First-principles data

| compound | space group | case | method | remark | result |
|---|---|---|---|---|---|
| cubic CaHfO₆Pb₂ | F4̄3m, #216 | - | HSE06+BSE | - | optical transition energy (median) 6.506 eV |
| monoclinic As₂In₂ORb₂ | C2/m, #12 | - | HSE06+BSE | - | optical transition energy (median) 3.711 eV |
| cubic CaO₆Pb₂Ti | F4̄3m, #216 | - | DFT (r2SCAN) | - | optical transition energy (median) 6.029 eV |
| cotunnite HfO₂ | - | uniaxial strain ∥ [010]: +2%, transverse dimensions constant | DFT (r2SCAN) | - | optical transition energy (median) 9.361 eV; strain energy 4.079 meV atom⁻¹; σ (uniaxial, tension positive) 6.898 GPa |
| trigonal HfS₃Se₅Sn₃ | P3m1, #156 | - | r2SCAN+rVV10 | - | optical transition energy (median) 4.905 eV |
| trigonal ordered Si₀.₅Sn₀.₅ | P3m1, #156 | - | TASK | - | optical transition energy (median) 4.036 eV |
| orthorhombic CuNaSe | Cmme, #67 | - | TM | - | optical transition energy (median) 4.623 eV |
| monoclinic AsClSe | P2₁/m, #11 | - | HSE06+BSE | - | optical transition energy (median) 3.766 eV |
| monoclinic Ba₂O₅Sc₂ | C2/m, #12 | - | DFT (PBEsol) | - | optical transition energy (median) 7.842 eV |
| rhombohedral AsBaO₈PSr₂ | R3m, #160 | - | mBEEF | - | optical transition energy (median) 11.80 eV |
| Lu2ScCuO6 | P-1 | - | DFT (PBEsol) | doubtful: two programs disagree under PBEsol | optical transition energy (median) 3.790 eV |
| cubic CdF₃Rb | - | - | MS-B86bl | - | optical transition energy (median) 13.79 eV |
| orthorhombic Mg₂N₃P | Cmce, #64 | - | DFT (PBEsol) | - | optical transition energy (median) 8.297 eV |
| orthorhombic Cu₂GeS₄Zn | Ama2, #40 | -3% (001) biaxial strain, out-of-plane dimension fixed | DFT (PBEsol) | - | optical transition energy (median) 4.285 eV; strain energy 21.25 meV atom⁻¹; average in-plane stress (tensile positive) -6.432 GPa |
| pyrite-type O₂Pt | - | - | MS2 | doubtful: so small a gap may close between the k-points | optical transition energy (median) 3.611 eV |
| Al2PN | Amm2 | - | HSE06+BSE | - | optical transition energy (median) 4.758 eV |
| tetragonal InTe | I4/mcm | +2.4% uniaxial strain along [001] | SCAN | - | optical transition energy (median) 3.178 eV |
| monoclinic Se₆SrW₂ | C2/m, #12 | - | DFT (r2SCAN) | - | optical transition energy (median) 2.371 eV |
| Li2AgF3 | P-3m1 | at 6 GPa | EV93 | - | optical transition energy (median) 9.845 eV |
| Rb2SnClBr5 | I4mm | - | DFT (PBEsol) | - | optical transition energy (median) 7.473 eV |
| La3Cu3Sb4 | I-43d | at 4 GPa | DFT (PBEsol) | - | optical transition energy (median) 2.134 eV |
| 2H-Te₂W | - | +0.75% strain applied along the [112̄0] axis | HLE17 | - | optical transition energy (median) 3.147 eV |
| B2 SrTe | - | - | HSE06+BSE | - | optical transition energy (median) 4.263 eV |
| tetragonal ordered AlP₀.₄As₀.₆ | I4̄m2, #119 | - | RS-DDH | - | optical transition energy (median) 5.532 eV |
| rhombohedral AgBrO₂Sr₂ | R3̄m, #166 | - | DFT (r2SCAN) | - | optical transition energy (median) 7.824 eV |
| InAl3As3P | Amm2 | +1.5% shear strain between [100] and [001] | revTPSS | - | optical transition energy (median) 4.340 eV; strain energy 0.774 meV atom⁻¹; σ_shear 0.693 GPa |
| monoclinic Al₂BaCaO₅ | Cm, #8 | - | DFT (r2SCAN) | - | optical transition energy (median) 10.54 eV |
| rock-salt CaO | Fm3̄m, #225 | - | rev-vdW-DF2 | - | optical transition energy (median) 8.677 eV |
| hexagonal S₂Sn | P6̄m2, #187 | - | rev-vdW-DF2 | - | optical transition energy (median) 4.793 eV |
| monoclinic HgMg₂O₃ | P2/m, #10 | keeping the Mg₂CdO₃ lattice | r2SCAN-L | - | optical transition energy (median) 5.809 eV |
| Ni2In-type F₂Sr | - | pressurized to 3 GPa | HSE06+BSE | - | optical transition energy (median) 12.22 eV |
| Mg2BiSbO6 | R-3 | - | HLE17 | - | optical transition energy (median) 7.229 eV |